Calculated properties

Task: estimate the DD-RSH-CAM with spin-orbit coupling result for BiKCl2F6 (P63/mmc, no. 194).
Answer: calculated excess of the least direct gap over the band gap by DD-RSH-CAM 0.00 eV

Q: What does DD-RSH-CAM with spin-orbit coupling give for InGaSe2 (R3m)?
A: The calculated excess of the least direct gap over the band gap by DD-RSH-CAM is 0.00 eV.

Q: What does DD-RSH-CAM with spin-orbit coupling give for PbCsBr3 (C2/m, no. 12)?
A: The calculated excess of the least direct gap over the band gap by DD-RSH-CAM is 0.10 eV.

Task: estimate the DD-RSH-CAM with spin-orbit coupling result for InTlCl2 (P-1, no. 2).
Answer: calculated excess of the least direct gap over the band gap by DD-RSH-CAM 0.30 eV

Q: What does DD-RSH-CAM with spin-orbit coupling give for Zn2CuCa2P3 (P63/mmc, no. 194)?
A: The calculated excess of the least direct gap over the band gap by DD-RSH-CAM is 0.48 eV.

Q: What does DD-RSH-CAM give for CoPS (Pca21, no. 29)?
A: The calculated excess of the least direct gap over the band gap by DD-RSH-CAM is 0.41 eV.

Task: estimate the DD-RSH-CAM with spin-orbit coupling result for ZnLiPS4 (I-4, no. 82).
Answer: calculated excess of the least direct gap over the band gap by DD-RSH-CAM 0.50 eV

Task: estimate the DD-RSH-CAM with spin-orbit coupling result for ZnBa2P2 (Ibam, no. 72).
Answer: calculated excess of the least direct gap over the band gap by DD-RSH-CAM 0.14 eV

Task: estimate the DD-RSH-CAM with spin-orbit coupling result for CaRbCl3 (R-3c, no. 167).
Answer: calculated excess of the least direct gap over the band gap by DD-RSH-CAM 0.00 eV

Task: estimate the DD-RSH-CAM with spin-orbit coupling result for Al2BaSe4 (P4/nbm, no. 125).
Answer: calculated excess of the least direct gap over the band gap by DD-RSH-CAM 0.18 eV

Task: estimate the DD-RSH-CAM with spin-orbit coupling result for BeNaAs (P63/mmc, no. 194).
Answer: calculated excess of the least direct gap over the band gap by DD-RSH-CAM 0.29 eV

Q: What does DD-RSH-CAM with spin-orbit coupling give for Sr3NCl3 (Pm-3m)?
A: The calculated excess of the least direct gap over the band gap by DD-RSH-CAM is 0.00 eV.

Q: What does DD-RSH-CAM give for BeCl2 (I-43m, no. 217)?
A: The calculated excess of the least direct gap over the band gap by DD-RSH-CAM is 0.00 eV.

Q: What does DD-RSH-CAM with spin-orbit coupling give for Mg2PI (R-3m, no. 166)?
A: The calculated excess of the least direct gap over the band gap by DD-RSH-CAM is 0.64 eV.

Task: estimate the DD-RSH-CAM with spin-orbit coupling result for Ca2SrF6 (Immm, no. 71).
Answer: calculated excess of the least direct gap over the band gap by DD-RSH-CAM 0.12 eV

Task: estimate the DD-RSH-CAM with spin-orbit coupling result for AlTlO2 (P213, no. 198).
Answer: calculated excess of the least direct gap over the band gap by DD-RSH-CAM 0.14 eV

Q: What does DD-RSH-CAM give for LiPO3 (I-42d, no. 122)?
A: The calculated excess of the least direct gap over the band gap by DD-RSH-CAM is 0.10 eV.

Q: What does DD-RSH-CAM with spin-orbit coupling give for Tl3KCl4 (Im-3m, no. 229)?
A: The calculated excess of the least direct gap over the band gap by DD-RSH-CAM is 0.00 eV.

Q: What does DD-RSH-CAM with spin-orbit coupling give for Mg3TeS2 (Cmc21, no. 36)?
A: The calculated excess of the least direct gap over the band gap by DD-RSH-CAM is 0.00 eV.

Q: What does DD-RSH-CAM with spin-orbit coupling give for CaCs2H4 (I4/mmm, no. 139)?
A: The calculated excess of the least direct gap over the band gap by DD-RSH-CAM is 0.03 eV.

Task: estimate the DD-RSH-CAM with spin-orbit coupling result for ordered ZnSiAs1.5P0.5 (C2, no. 5).
Answer: calculated excess of the least direct gap over the band gap by DD-RSH-CAM 0.00 eV

Q: What does DD-RSH-CAM with spin-orbit coupling give for PbCl2-type SrF2?
A: The calculated excess of the least direct gap over the band gap by DD-RSH-CAM is 0.00 eV.

Q: What does DD-RSH-CAM with spin-orbit coupling give for zinc-blende ZnTe?
A: The calculated excess of the least direct gap over the band gap by DD-RSH-CAM is 0.00 eV.

Task: estimate the DD-RSH-CAM with spin-orbit coupling result for PbBa2Cl6 (P-62m, no. 189).
Answer: calculated excess of the least direct gap over the band gap by DD-RSH-CAM 0.45 eV